Simulation summary

* monoclinic HfO2, carbon-calcium pair (C(O)–Ca(Hf)), charge -1, spin 1/2, on the O site with 3 Hf at a mean 2.08 Å, about C1 symmetry, nucleus: Hf with 7 O at 2.04 to 2.23 Å, 3.11 Å from the atom with the most spin: DFT-HSE06 net spin on the atom (in its Voronoi cell) 0.010 electrons, net s spin on the atom (in its PAW sphere) 0.001 electrons, net p spin on the atom (in its PAW sphere) 0.001 electrons, net d spin on the atom (in its PAW sphere) 0.008 electrons
* rutile SnO2 in P42/mnm, In on Sn's site next to In on Sn's site, charge 0, spin 1, about Cs symmetry, nucleus: In with 6 O at 2.07 to 2.23 Å, part of the defect, 2.23 Å from the atom with the most spin: PBEsol on HSE06 geometries (remark: not a gapped ground state in this method; the isotropic part lacks core polarization) isotropic ¹¹⁵In hyperfine coupling a -41.1 MHz, axial ¹¹⁵In hyperfine coupling b (A∥ = a + 2b) -0.61 MHz
* the reaction SiH3N(CH3)2* → SiH2N(CH3)2* + H* on Si-terminated C54-TiSi2(111) precovered with 8.8 Si per nm², 1.36 nm² cell: rev-vdW-DF2 (remark: this method missed its lab check on clean surfaces' barriers; it binds differently on the clean surface) energy of the transition state less that on the clean surface, both relative to the gas 0.80 eV
* pristine rutile TiO2(110), surface Ti atom (bonded to 5 O, and to O of the adsorbate; 1.2 Å below the adsorbate-free surface's top heavy atom; one of 2 alike) beside reacted acetylacetone (enol) (split into C5H7O2 (on Ti) and H (on O)), coverage = 0.87/nm2: r2SCAN ΔSCF on r2SCAN+rVV10 geometries (remark: other products may be lower; less sure for a transition metal in a compound) initial-state part of the Ti 2p3/2 shift (relative to the substrate's own line) 0.25 eV
* indium zinc oxide (amorphous, 1 In per 2 Zn), O atom (neighbours Zn at 1.97 Å (which has 4 O), In at 2.08 Å (4 O), In at 2.16 Å (5 O), In at 2.55 Å (6 O); 3.02 Å from the defect) at interstitial H (charge -1; as H on metal; nearest metals Zn at 1.7 Å, In at 2.0 Å, Zn at 2.7 Å, In at 2.8 Å and Zn at 2.9 Å): LAK on r2SCAN geometries (remark: such values missed their lab check; a learned potential made the glass; usually not the lowest form at this charge; includes a lasting rearrangement of the glass; the sign means little, as η is near 1) quadrupole coupling C_Q of ¹⁷O -1.33 MHz, field-gradient asymmetry η 0.93
* aluminum on the gallium site with added fluorine near the interface of a-HfO2 on a-InGaZnO4, depth in a-InGaZnO4 = 2.9 Å, relative to interface 1: HISS (remark: one site in one model; involves a charge at which the stack's own anions bond to each other; its depth differs with its charge; the same calculation in HSE06 missed its lab check) transition level above valence band of amorphous InGaZnO4 (+1/-1) 1.87 eV
* H2O adsorbate on Rh(111) predosed with 1.3 hfac per square nanometre, 1.57 nm² cell, hfac: hexafluoroacetylacetonate: r2SCAN+rVV10//rev-vdW-DF2 (remark: the same calculation in rev-vdW-DF2 missed its lab check on clean surfaces; the slab's lower magnetic state isn't used) adsorption energy (negative if bound) -1.23 eV
* 4H-SiC, lanthanum substitutional on carbon (La(C)), 4H, C(h) site, q = +3, La off-center, no phonon–carrier scattering, defect density 1e20 cm⁻³, orientational average: PBEsol (partly with r2SCAN force constants) + T-matrix and Boltzmann transport (remark: the same calculation in r2SCAN missed its lab check on dopants that give free carriers; the defect's scattering is probably a little low; from a small supercell, whose images affect the defect strongly) lattice thermal conductivity at 300 K (free paths limited by boundaries to 20 nm) 19.9 W/(m K), lattice thermal conductivity at 300 K (free paths limited by boundaries to 100 nm) 34.9 W/(m K), lattice thermal conductivity at 300 K (free paths limited by boundaries to 1000 nm) 48.1 W/(m K)
* polar orthorhombic (Pca21) ZrO2 with Y on 6.25% of the cation sites and W on 3.12% of the cation sites, no applied stress, one SQS realization with cell contents Zr29Y2WO64: r2SCAN+rVV10 effective coordination number of O 3.3, mean bond length of O 2.139 Å
* wurtzite AlN in P63mc, tungsten substitutional on aluminum (W(Al)), charge 0, spin 3/2, about Cs symmetry, nucleus: W with 4 N at 2.00 to 2.18 Å, part of the defect and with the most spin: PBEsol on HSE06 geometries (remark: the ground state is unsure) net spin on the atom (in its Voronoi cell) 1.799 electrons
* amorphous InGaZnO_x (In/Ga/Zn molar ratio 1/3/6), O atom (bonded to 1 Ga and 2 Zn; 2.86 Å from the defect) at an O vacancy holding one H (charge +1; as H on metal; the missing O was bonded to 1 Ga and 2 Zn; nearest metals Zn at 1.8 Å, Ga at 1.8 Å, Ga at 2.8 Å, Zn at 2.9 Å and Zn at 3.4 Å): LAK on r2SCAN geometries (remark: such values missed their lab check; a learned potential made the glass) quadrupole coupling C_Q of ¹⁷O -3.34 MHz
* a free-standing (010) film of 6 cation layers cut from monoclinic (P21/c) Hf0.5Zr0.5O2, Hf and Zr in alternate planes, with 1 × (3 O replaced by 2 N) on each face per 27 Å² cell: HSE06 on r2SCAN+rVV10 geometries (remark: not checked against measurements; the k-mesh can miss a band edge) ionisation energy (face with the higher vacuum level) 6.08 eV, electron affinity (face with the higher vacuum level) 2.59 eV, calculated band gap (counting any surface states) 3.5 eV
* reaction Al(Me-amd)Cl2* → AlCl2* + Me-amd* on Ni2Al3(10-11), Me-amd: N,N'-dimethylacetamidinate: non-spin-polarized r2SCAN+rVV10//rev-vdW-DF2 (remark: the same calculation in rev-vdW-DF2 missed its lab check; these minima needn't be the lowest) forward barrier from the local minimum just before the transition state 0.069 eV, reverse barrier from the local minimum just after the transition state 0.013 eV
* reaction NiCp(NO)* → Ni(NO)* + (Cp)* on Ni-terminated δ-Ni2Si(100) (axes b < a < c) precovered with 4.8 I per nm², surface cell area 1.05 nm²: optB88-vdW//rev-vdW-DF2 (remark: the same calculation in rev-vdW-DF2 missed its lab check on clean surfaces' barriers; the saddle has no imaginary mode on a rigid slab; the clean surface was searched harder than the layer; it binds differently on the clean surface) energy of the transition state less that on the clean surface, both relative to the gas 1.14 eV
* α-quartz SiO2(0001) with a geminal silanol density of 9.7 nm⁻², one impact of a neutral 25 eV Ar atom, incidence angle 0°, b = 1.53 Å from the topmost O and b = 1.77 Å from H 0.1 Å below the top, T_slab = 0 K, depth below the uppermost host atom, negative above: r2SCAN molecular dynamics (remark: the total energy wasn't well conserved; one trajectory, not a mean) kinetic energy of the slab (at 289.4 fs) 7.33 eV, kinetic energy of the slab (at 329.9 fs) 7.02 eV
* gallium zinc oxide (amorphous, 5 Ga per 1 Zn), O atom (bonded to 3 Ga; 2.51 Å from the defect) at an O vacancy (charge +2; the missing O was bonded to 3 Ga; nearest metals Ga at 2.2 Å, Ga at 2.3 Å, Ga at 2.4 Å, Ga at 2.9 Å and Ga at 3.3 Å): LAK on r2SCAN geometries (remark: such values missed their lab check; a learned potential made the glass) quadrupole coupling C_Q of ¹⁷O 5.91 MHz